Simulation summary

With PET-OMat-S+D3(BJ) (machine-learned potential), we obtain for La2SH4 (R-3m) a stiffness matrix element C44 of 31.91 GPa, a Hill-averaged Poisson ratio of 0.252, a vL (polycrystal) of 5.053 km/s, a transverse elastic wave velocity in the polycrystal of 2.909 km/s and a Debye temperature from elastic constants of 397.6 K. With Stillinger-Weber (force field), we obtain for Zn6S3Se2Te (R3m) a stiffness matrix element C44 of 28.40 GPa, a Hill-averaged Poisson ratio of 0.332, a vL (polycrystal) of 5.383 km/s, a transverse elastic wave velocity in the polycrystal of 2.698 km/s and a Debye temperature from elastic constants of 319.2 K. With SevenNet-l3i5 (machine-learned potential), we obtain for MgSnAsSb (R3m) a stiffness matrix element C44 of 6.15 GPa, a Hill-averaged Poisson ratio of 0.370, a vL (polycrystal) of 3.353 km/s, a transverse elastic wave velocity in the polycrystal of 1.522 km/s and a Debye temperature from elastic constants of 161.6 K. With Stillinger-Weber (force field), we obtain for Cd4HgSe2Te3 (R3m) a stiffness matrix element C44 of 19.84 GPa, a Hill-averaged Poisson ratio of 0.297, a vL (polycrystal) of 3.460 km/s, a transverse elastic wave velocity in the polycrystal of 1.860 km/s and a Debye temperature from elastic constants of 196.1 K. Calculations on ScRhAu2 (I4/mmm) with PET-OMat-S (machine-learned potential) yield a stiffness matrix element C44 of 78.22 GPa, a Hill-averaged Poisson ratio of 0.322, a vL (polycrystal) of 4.192 km/s, a transverse elastic wave velocity in the polycrystal of 2.150 km/s and a Debye temperature from elastic constants of 278.8 K. Calculations on TaNb2P3 (I41md) with MACE-MPA-0 (machine-learned potential) yield a stiffness matrix element C44 of 111.1 GPa, a Hill-averaged Poisson ratio of 0.261, a vL (polycrystal) of 6.664 km/s, a transverse elastic wave velocity in the polycrystal of 3.789 km/s and a Debye temperature from elastic constants of 502.9 K. Calculations on PbTiTeO6 (P312) with SevenNet-0 (machine-learned potential) yield a stiffness matrix element C44 of 30.36 GPa, a Hill-averaged Poisson ratio of 0.314, a vL (polycrystal) of 4.670 km/s, a transverse elastic wave velocity in the polycrystal of 2.430 km/s and a Debye temperature from elastic constants of 331.6 K. With PBEsol, we obtain for EuLiSF (P4/nmm) a stiffness matrix element C44 of 43.01 GPa, a maximum local spin moment of 6.740 Bohr magnetons, a Hill-averaged Poisson ratio of 0.232, a vL (polycrystal) of 4.465 km/s, a transverse elastic wave velocity in the polycrystal of 2.637 km/s and a Debye temperature from elastic constants of 342.5 K.